crystal  system  functional  remark  result
the aqueous oxidation of the Si-C bond of Si(OH)2F-CH3 (a cluster model of a low-k organosilicate) by H2SO5  3 further explicit waters, etchant at 1 mol/L, its parts already together, multistep oxidation  ωB97M-V/SMD//B3LYP-D4  this method missed its lab check; probably too high, as this functional overestimates saddles with a long O-O bond  Gibbs energy of the second transition state relative to the separated reactants, C–O forms, Si–C breaks, O–O breaks and H transfer, 25 °C 147.0 kJ/mol
water attack on the Si-P bond of the SiF3-PH2 cluster (a model of phosphorus-doped silicon) in aqueous media, with cleavage of that bond  3 further explicit waters, in pure water, associative path  ωB97M-V/C-PCM//B3LYP-D4  this method missed its lab check; in ωB97M-V/SMD it lies below a neighboring minimum, so is no barrier from that side  ΔG of TS2 vs. separated reactants (H transfer, 25 °C) 21.0 kJ/mol